Calculated properties

When the reaction HfCp(NMe2)3 → C11H22HfN3* + H* (by C-H scission; HfCp(NMe2)3 = (cyclopentadienyl)tris(dimethylamido)hafnium) at a full inhibitor layer of CF3COOH (bound by CF3COOH → C2O2F3* + ½ H2; 6.1 per nm²), less one molecule per cell, on bare Cu(111) (1.48 nm² cell) is calculated with optB88-vdW//r2SCAN+rVV10 (remark: not checked against measurements; a product has no bond to the surface, and might desorb; the inhibitors move aside, over an unknown barrier), the reaction energy before product desorption, relative to the separated reactants is -1.83 eV. When O_N at the (0001) I2 stacking fault in gallium mononitride (space group P6$_{3}$mc) (defect charge of +1) is calculated with PBEsol on r2SCAN geometries (remark: not checked against measurements), the dopant segregation energy at the site closest to the fault plane, taken from the side of the polar fault with the lower dopant energy, negative values meaning segregation is favored is 0.084 eV and the minimum segregation energy over sites near the planar fault, for the side of the polar fault on which the defect has the lower energy, negative if bound to the fault is 0.007 eV.